Formula, Symmetry, System, Theory, Remark, Result, experiment
Cu3GeO4, -, "thin (010)-oriented layer, about 11 Å thick (on the ordered crystal's own axes), with S for the outermost O", hybrid DFT (HSE06), doubtful, work function Φ 5.67 eV, -
karrooite (MgTi2O5), Cmcm, "Zr substituting for Ti, 1 in 12", SCAN, -, calculated widest DOS gap near the Fermi level EF 3.345 eV; calculated energy gap between occupied and unoccupied states 3.345 eV, "undoped MgTi2O5 (pseudobrookite, Cmcm): band gap 3.4 eV"
InCu3O2, Cmce, "(110) surface, 9.2 Å film", vdW-DF-cx, doubtful: it includes the strain energy of another functional's geometry, surface energy γ 0.72 J m-2, -
PtAu5 (010) surface, Cmmm, 6.0 Å film, DFT (r2SCAN), -, density of electronic states g(E) within roughly 0.2 eV on either side of the Fermi level 0.274 states/eV per atom, -
L12 trinickel silicide, -, -, DFT (PBEsol), -, density of electronic states g(E) within roughly 0.4 eV on either side of the Fermi level 0.635 states/eV per atom, -
ordered Mg0.5Cd0.5Te (110) surface, Pmc2_1, 7.9 Å film, hybrid DFT (HSE06), -, EA 3.37 eV, -
bcc chromium, -, "Y on a lattice site (YCr), 1 in 32", DFT (r2SCAN), -, a 2.862 Å; mean dopant-site bond length (CN = 8) 2.607 Å; lattice volume change on a per-atom basis 3.455 %, -
HfRhNiZn (100) surface, I-4m2, 8.1 Å film, hybrid DFT (HSE06), doubtful: it includes the strain energy of another functional's geometry, surface energy γ 2.02 J m-2, -
Rb2MgFeH6, P-3m1, -, DFT (LDA), -, heat of formation -0.40 eV per atom, -
Fe11Si5, Pm-3m, "Li incorporated on the Si sublattice (LiSi) (site 2 of 3), 1 in 10", DFT (r2SCAN), -, density of electronic states g(E) within roughly 0.4 eV on either side of the Fermi level 0.692 states/eV per atom; largest local spin magnetic moment μ_spin 2.724 μB, -
Y5SiSe5 (100) surface, C2/m, 12.1 Å film, HISS, doubtful, work function Φ 3.17 eV, -
Mn2Co4Ga2C (101) surface, I4/mmm, 8.4 Å film, DFT (r2SCAN), doubtful, surface energy γ 1.98 J m-2, -